{"formula": "Ti4LaCa3O12", "sg": "Pm", "xc": "r2SCAN+U", "mean Bader basin volume V_Bader of Ca [Å³]": 11.5, "mean Bader basin volume V_Bader of La [Å³]": 16.9, "mean Bader basin volume V_Bader of Ti [Å³]": 6.9, "mean Bader basin volume V_Bader of O [Å³]": 12.6}
{"formula": "AuCsBr6", "sg": "P-1", "xc": "r2SCAN+rVV10", "mean Bader basin volume V_Bader of Cs [Å³]": 37.2, "mean Bader basin volume V_Bader of Au [Å³]": 21.8, "mean Bader basin volume V_Bader of Br [Å³]": 35.0}
{"formula": "Co4RhIr", "sg": "F-43m", "xc": "DFT (r2SCAN)", "mean Bader basin volume V_Bader of Co [Å³]": 9.9, "mean Bader basin volume V_Bader of Rh [Å³]": 15.1, "mean Bader basin volume V_Bader of Ir [Å³]": 17.5}
{"formula": "Ga2Au2Ni", "sg": "P21/m", "xc": "DFT (r2SCAN)", "mean Bader basin volume V_Bader of Ni [Å³]": 11.8, "mean Bader basin volume V_Bader of Au [Å³]": 20.7, "mean Bader basin volume V_Bader of Ga [Å³]": 13.3}